{"compound": "alpha-quartz SiO2", "space_group": "P3221", "system": "C on Si's site next to a vacancy of O, charge +1, spin 1/2, about C1 symmetry, nucleus: O with 2 Si at 1.62 Å, 1.62 Å from the atom with the most spin, the lower in isotropic coupling's size of 2 such", "method": "r2SCAN on HSE06 geometries", "remark": "this charge is never the stable one", "nuclear quadrupole coupling constant of ¹⁷O [MHz]": -5.24, "local spin population from Voronoi analysis [electrons]": 0.053}
{"compound": "alpha-aluminium oxide", "space_group": "R-3c", "system": "Al vacancy, charge 0, spin 3/2, about C3 symmetry, nucleus: O with 3 Al at 1.87 to 1.94 Å, with the most spin, mean of 3 alike", "method": "r2SCAN on HSE06 geometries", "remark": "the ground state is unsure", "nuclear quadrupole coupling constant of ¹⁷O [MHz]": -11.4, "local spin population from Voronoi analysis [electrons]": 0.700}
{"compound": "monoclinic hafnium dioxide", "space_group": "P2_1/c", "system": "Mn-on-Hf substitution, charge -2, spin 5/2, about C1 symmetry, nucleus: O with 2 Hf at 1.98 to 2.05 Å and 1 Mn at 2.11 Å, 2.11 Å from the atom with the most spin", "method": "DD-PBE0 on HSE06 geometries", "remark": "the sign means little, as η is near 1", "nuclear quadrupole coupling constant of ¹⁷O [MHz]": 0.60}
{"compound": "InGaZnO4 (indium gallium zinc oxide)", "space_group": "P2/m", "system": "native O interstitial, Ga and Zn ordered in rows, charge +1, spin 1/2, about Cs symmetry, nucleus: O with 1 O at 1.31 Å, 1 Ga at 2.04 Å and 1 In at 2.31 Å, part of the defect and with the most spin", "method": "hybrid DFT (HSE06)", "remark": "the state is in doubt; the sign means little, as η is near 1", "nuclear quadrupole coupling constant of ¹⁷O [MHz]": -12.9, "ηQ": 0.91}